Q: What does optB88-vdW//rev-vdW-DF2 give for the surface reaction MoO2I2_ads → MoO2I_ads + I_ads on Mo(110) with 10.7 × 10¹⁴ cm⁻² of preadsorbed O (periodic surface cell of 1.12 square nanometres) (remark: the same calculation in rev-vdW-DF2 missed its lab check on clean surfaces' barriers; the layer rearranges into a higher form than its reference, and a lower one may exist; the layer has a lower arrangement that the search missed; the barrier may be far too high, as the path may not begin at the reactant's lowest pose; no saddle was found on the path)?
A: The energy of the proposed path's top above the separately adsorbed products is 1.01 eV.

Q: What does r2SCAN+rVV10//rev-vdW-DF2 give for the surface reaction O2(ad) → 2 O(ad) on Ru(0001) with coadsorbed acetylacetonate (acac) at 1.9 nm⁻² (1.59 nm² cell, acac: acetylacetonate) (remark: the same calculation in rev-vdW-DF2 missed its lab check on clean surfaces' barriers; no saddle, as the path falls straight to the products)?
A: The energy of the proposed path's top above the separately adsorbed products is 3.82 eV.

Q: What does rev-vdW-DF2 give for the reaction Al(CH3)3* → Al(CH3)2* + CH3* on Al/Ni-terminated NiAl(110) precovered with 8.5 CO per nm² (0.94 nm² cell) (remark: this method missed its lab check on clean surfaces' barriers; the barrier may be far too high, as the top wasn't joined to the reactant; no saddle, as the path falls straight to the products)?
A: The energy of the proposed path's top above the separately adsorbed products is 0.37 eV.

Task: estimate the optB88-vdW//rev-vdW-DF2 result for SiH2Cl2(ads) → SiH2Cl(ads) + Cl(ads) on TiSi2(111) (C54 phase, Si termination, Ti precoverage 17.6 nm⁻²) (periodic surface cell of 1.36 square nanometres) (remark: the same calculation in rev-vdW-DF2 missed its lab check on clean surfaces' barriers; the program warned about an electronic state; an adsorbed state may be short-lived; no saddle, as the path falls straight to the products; a reactant or product has no intact minimum; further bonds break past the saddle).
Answer: energy of the proposed path's top above the separately adsorbed products 4.04 eV

Q: What does optB88-vdW//rev-vdW-DF2 give for the reaction O3* → O2* + O* on Rh(111) precovered with 4.0 Cl per nm² (1.01 nm² cell) (remark: the same calculation in rev-vdW-DF2 missed its lab check on clean surfaces' barriers; a stray imaginary mode, so a lower structure may lie near; no saddle was found on the path)?
A: The energy of the proposed path's top above the separately adsorbed products is 2.36 eV and the energy of the proposed path's top relative to the gas-phase reactant is -2.49 eV.

Q: What does RPBE//rev-vdW-DF2 give for H2(ads) → 2 H(ads) on Ir(111) with 6.8 preadsorbed I atoms per nm² (periodic surface cell of 1.03 square nanometres) (remark: getting through the layer probably has a higher barrier; no saddle was found on the path)?
A: The energy of the proposed path's top above the separately adsorbed products is 0.17 eV and the energy of the proposed path's top relative to the gas-phase reactant is 0.47 eV.